{"compound": "Ta₃CaPb₂O₉", "space_group": "P4/mmm, #123", "system": "(001)-plane biaxial strain: -0.5%", "method": "DFT (PBEsol)", "density of states within about 0.4 eV of the Fermi level [states/eV per atom]": 0.349, "energy relative to the unstrained cell [meV/atom]": 1.041, "mean in-plane stress, positive in tension [GPa]": -2.284}
{"compound": "Mo6CaS8", "space_group": "R-3", "method": "revPBE", "remark": "doubtful", "density of states within about 0.4 eV of the Fermi level [states/eV per atom]": 0.456}
{"compound": "Ni₄LiNaO₆", "space_group": "P3̄m1, #164", "method": "DFT (PBEsol)", "density of states within about 0.4 eV of the Fermi level [states/eV per atom]": 0.460, "spin polarisation near the Fermi level [%]": 53.00, "largest spin moment on one atom [μB]": 1.158}
{"compound": "CuMn₃N", "space_group": "P4̄m2, #115", "experimental value": "CuMn3N (tetragonal, P4/mmm): ordered moment 1.12 μB (for Mn, Mn III site, approximate)", "method": "DFT (PBE)", "density of states within about 0.4 eV of the Fermi level [states/eV per atom]": 0.804, "largest spin moment on one atom [μB]": 2.800}
{"compound": "MoW₂S₉", "space_group": "Cmmm, #65", "method": "DFT (PBE)", "density of states within about 0.4 eV of the Fermi level [states/eV per atom]": 0.618}
{"compound": "CoCuTe4", "space_group": "P21/c", "system": "+3% biaxial strain in the (001) plane", "method": "r2SCAN meta-GGA", "density of states within about 0.4 eV of the Fermi level [states/eV per atom]": 0.372}
{"compound": "TiMo₂HfO₈", "space_group": "P2/m, #10", "system": "+1.5% uniaxial deformation along [001], cell otherwise fixed", "method": "r2SCAN meta-GGA", "density of states within about 0.4 eV of the Fermi level [states/eV per atom]": 0.311, "spin polarisation near the Fermi level [%]": 99.42, "largest spin moment on one atom [μB]": 1.066, "energy relative to the unstrained cell [meV/atom]": 2.339, "uniaxial stress, positive in tension [GPa]": 4.320}
{"compound": "Ni₂Co₃Si₁₀", "space_group": "C2/m, #12", "system": "under +2.25% shear between [010] and [001]", "method": "DFT-LDA", "density of states within about 0.4 eV of the Fermi level [states/eV per atom]": 0.208, "energy relative to the unstrained cell [meV/atom]": 1.439, "shear stress [GPa]": 1.656}
{"compound": "SnZr2WSe8", "space_group": "P3m1", "system": "on the lattice of SnZr2WS8", "method": "rev-vdW-DF2", "density of states within about 0.4 eV of the Fermi level [states/eV per atom]": 0.271}
{"compound": "monoclinic CoSb₂", "system": "-0.5% [100] uniaxial strain", "method": "DFT (PBE)", "density of states within about 0.4 eV of the Fermi level [states/eV per atom]": 0.307, "energy relative to the unstrained cell [meV/atom]": 0.295, "uniaxial stress, positive in tension [GPa]": -0.793}
{"compound": "MnAg₇As₄", "space_group": "P4̄2m, #111", "method": "DFT (PBE)", "density of states within about 0.4 eV of the Fermi level [states/eV per atom]": 0.336, "spin polarisation near the Fermi level [%]": 21.00, "largest spin moment on one atom [μB]": 3.197}
{"compound": "MnFe2Co3Ni6", "space_group": "Pmm2", "system": "on the lattice of MnFe2Pt3Ni6", "method": "DFT (PBE)", "density of states within about 0.4 eV of the Fermi level [states/eV per atom]": 0.966, "spin polarisation near the Fermi level [%]": -49.64, "largest spin moment on one atom [μB]": 3.382}